- rock-salt tantalum monocarbide, W_Ta, substituted fraction x = 1/16: LAK average DOS within approximately ±0.4 eV of the Fermi level 0.283 states/eV per atom
- pyrite-type PtBi2 in Pa-3: PBEsol average DOS within approximately ±0.4 eV of the Fermi level 0.374 states/eV per atom
- tetragonal tungsten disilicide in I4/mmm, neutral Va_W, 27-site supercell: PBE average DOS within approximately ±0.4 eV of the Fermi level 0.173 states/eV per atom
- TaMoS4 in P-6m2, N_S (next to 3 Ta), substituted fraction x = 1/16: rev-vdW-DF2 average DOS within approximately ±0.4 eV of the Fermi level 0.334 states/eV per atom
- ruthenium aluminide (RuAl) in R-3m, neutral Va_Ru, +1% biaxial strain in the (111) plane, 32-atom supercell: PBEsol average DOS within approximately ±0.4 eV of the Fermi level 0.731 states/eV per atom
- delta-molybdenum mononitride in P6_3mc: PBE average DOS within approximately ±0.4 eV of the Fermi level 0.398 states/eV per atom
- Mn2FeCo5 in I4/mmm: PBE average DOS within approximately ±0.4 eV of the Fermi level 0.935 states/eV per atom, spin polarization near the Fermi level -19.62 %, maximum local spin moment 2.934 μB
- pentatantalum trisilicide (Ta5Si3) in Fmmm, neutral Va_Ta (4-fold site), 32-site supercell: LDA average DOS within approximately ±0.4 eV of the Fermi level 0.376 states/eV per atom
- Mo6SbS8 in R-3, neutral Sb-on-S antisite (next to 3 Mo and 1 Sb), 30-atom cell: r2SCAN average DOS within approximately ±0.4 eV of the Fermi level 0.430 states/eV per atom
- ordered Ge0.5Si4.5C in P1, neutral Va_C (site 1 of 2), 24-site supercell: r2SCAN+SOC average DOS within approximately ±0.4 eV of the Fermi level 0.124 states/eV per atom
- In2GaSb3 in P3m1, neutral Va_Sb (next to 1 Ga and 3 In), 24-site supercell: PBEsol average DOS within approximately ±0.4 eV of the Fermi level 0.165 states/eV per atom
- Nb5Te4 in I4/m: PBE average DOS within approximately ±0.4 eV of the Fermi level 0.606 states/eV per atom